Within r2SCAN+U and HSE06, Ca2 Fe1 O6 Sb1 (P21/c) is found to have an ε_inf of 4.21, an ε0 − ε∞ of 14.9, a refractive index (RI) of 2.05, a birefringence of 0.017, a R (below Eg) of 0.119 and an electronic polarizability volume of 14.4 Å³ per formula unit. Within r2SCAN meta-GGA, La2MnAgAs2O2 (P-4m2) (at 600 K) (remark: metallic, and in good metals electrons carry most of the heat; the lattice part leaves out scattering by electrons, so may be too high) is found to have a phononic part of the thermal conductivity for heat flow along the crystallographic a axis of 2.1 W m-1 K-1, a b-axis lattice thermal conductivity of 2.1 W m-1 K-1 and a κL along c of 0.72 W m-1 K-1. Al2 Ca1 N4 Si1 (Pmn21) was studied in r2SCAN meta-GGA, where its centroid of the Ca-projected phonon DOS equals 252 1/cm, its centroid of the Al-projected phonon DOS equals 414 1/cm, its centroid of the Si-projected phonon DOS equals 524 1/cm and its centroid of the N-projected phonon DOS equals 597 1/cm. Holes in YAlO3 (R-3c) was studied in HSE06 with spin–orbit coupling, where its (S²σ/τ)_max at T = 300 K equals 19 ×10¹⁰ W/(m K² s), its (S²σ/τ)_max at T = 600 K equals 48 ×10¹⁰ W/(m K² s) and its (S²σ/τ)_max at T = 900 K equals 67 ×10¹⁰ W/(m K² s).